Computed values

According to LDA, monoclinic Ga2Al2NSb3 (space group C2, No. 5) (remark: doubtful: it includes the strain energy of another functional's geometry) has an E_f of -0.23 eV/atom.

According to LDA, monoclinic SrScAgTe3 (space group P21/m, No. 11) (remark: doubtful: it includes the strain energy of another functional's geometry) has an E_f of -1.11 eV/atom.

At the LDA level, hexagonal Y3Pt2Au3 (space group P-62m, No. 189) (remark: doubtful: it includes the strain energy of another functional's geometry) shows an E_f of -1.00 eV/atom.

According to r²SCAN, cubic BaSrAgAs (space group F-43m, No. 216) has an E_f of -0.83 eV/atom.

At the r²SCAN level, VMnPd6 (space group P4/mmm) shows an E_f of -0.34 eV/atom.

According to mBEEF, tetragonal RhCo3Ni2Cu6 (space group I4/mmm, No. 139) (remark: doubtful: it includes the strain energy of another functional's geometry) has an E_f of 0.10 eV/atom.

According to r²SCAN, lithium niobate-type zinc metagermanate has an E_f of -1.73 eV/atom.

At the r²SCAN level, tetragonal TiRhCo2 (space group P4/mmm, No. 123) (remark: doubtful: a missing or small moment may come from starting with too little spin, or none) shows an E_f of -0.27 eV/atom.